{"formula": "m-HfO2", "case": "N interstitial next to a H interstitial, charge +1, spin 1/2, about C1 symmetry, nucleus: Hf with 7 O at 2.03 to 2.30 Å and 1 N at 2.86 Å, 2.86 Å from the atom with the most spin", "xc": "PBEsol on HSE06 geometries", "remark": "this charge is never the stable one; the isotropic part lacks core polarization", "isotropic ¹⁷⁷Hf hyperfine coupling a [MHz]": 19.0, "axial ¹⁷⁷Hf hyperfine coupling b (A∥ = a + 2b) [MHz]": 1.84}